DFT results

[DFT-HSE06] rhombohedral Sc15CmO24 (space group R-3): calculated band gap = 4.52 eV
[DFT-PBEsol] Ba2Sc8Ir5Al3 (space group I4/mmm): compression modulus = 35 GPa
[r²SCAN+rVV10] monoclinic Ca3SrLiNaRb2I12 (space group C2): ΔHf = -1.73 eV per atom
[DFT-r2SCAN] rhombohedral Hf3GeB4 (space group R-3m): ΔHf = -0.88 eV per atom
[DFT-r2SCAN] monoclinic HfGa8In2EuF36 (space group C2): volume per atom = 13.0 Å^3/atom
[DFT-r2SCAN] trigonal Nb12Ta4C15 (space group P3m1): magnetic moment = 0.00 μB/atom
[DFT-r2SCAN] NiGa16TiSn6O40 (space group P1), (101) surface, no spin: surface formation energy = 1.07 J m⁻²
[r²SCAN+rVV10] rhombohedral Y3CsTe4 (space group R3m): density = 5.61 g/cm3, formation energy with respect to competing phases = 18 meV per atom, E_coh = 4.59 eV per atom, D(EF) = 0.32 per eV per atom
[RPBE] orthorhombic Cu7V10Mg (space group Amm2), (001) surface plane: O adsorption energy (RPBE) = -0.58 eV, CO adsorption energy using the revised PBE functional of Hammer, Hansen and Nørskov = -0.56 eV, RPBE adsorption energy of O relative to that of CO = -0.01 eV
[DFT-r2SCAN] tetragonal AlPt5Zr (space group P4/mmm), (001) surface plane: vacuum work function = 4.58 eV
[DFT-r2SCAN] orthorhombic Ru2PrB2 (space group Fddd), (101) surface plane: surface formation energy = 1.88 J m⁻²
[r²SCAN+rVV10] Sn2SbTe (space group R-3m): modulus of rigidity (G) = 19 GPa, Young modulus = 50 GPa